Computed values

Y₂PdAg (No. 123)
functional: optB88-vdW
remark: doubtful
mean Fermi velocity: 4.591 10⁵ m/s

zirconium monosulfide (No. 129)
functional: DFT-PBEsol
remark: doubtful
mean Fermi velocity: 5.063 10⁵ m/s

IrAu₃ (No. 221), on the lattice of IrPd3
functional: DFT-PBEsol
mean Fermi velocity: 4.434 10⁵ m/s
Drude plasma energy (mean over directions): 5.929 eV
resistivity times mean free path, ρλ (mean over directions): 8.320 10⁻¹⁶ Ω m²

LaTi₃ (No. 187)
functional: rev-vdW-DF2
remark: doubtful
mean Fermi velocity: 2.294 10⁵ m/s

ordered Ba₀.₇₅Ca₀.₂₅ (No. 123), on the lattice of Ba3Sr
functional: DFT-PBEsol
mean Fermi velocity: 2.102 10⁵ m/s
Drude plasma energy (mean over directions): 2.184 eV
Drude plasma energy (in the basal plane): 2.155 eV
Drude plasma energy (along c): 2.241 eV
resistivity times mean free path, ρλ (mean over directions): 27.26 10⁻¹⁶ Ω m²
resistivity times mean free path, ρλ (in the basal plane): 28.33 10⁻¹⁶ Ω m²

titanium (No. 191), -2.4% uniaxial strain along [1-100]
functional: DFT-HSE06
mean Fermi velocity: 2.273 10⁵ m/s
energy relative to the unstrained cell: 5.885 meV/atom
uniaxial stress, positive in tension: -4.690 GPa

WNbMoAl (No. 99)
functional: AM05
remark: doubtful
mean Fermi velocity: 2.770 10⁵ m/s

Ca3Zn (Pm-3m)
functional: HISS
remark: doubtful
mean Fermi velocity: 4.242 10⁵ m/s

Ba2SrNa (Cmmm), on the lattice of Ba2SrCa
functional: DFT-r2SCAN
remark: doubtful
mean Fermi velocity: 2.747 10⁵ m/s

Y2InS (R-3m)
functional: r2SCAN+rVV10
remark: doubtful
mean Fermi velocity: 4.715 10⁵ m/s

RuAl3 (P-3m1)
functional: revTPSS
remark: doubtful
mean Fermi velocity: 5.623 10⁵ m/s

VTaNbIr (No. 216)
functional: mBEEF
remark: doubtful
mean Fermi velocity: 2.752 10⁵ m/s